DFT results

LDA gives the P_Se defect in AgAlSnSe4 (I-4, no. 82) (1/20 substitution) a total spin magnetic moment of the cell of 1 μB and a maximum spin magnetic moment on a single atom of 0.710 μB.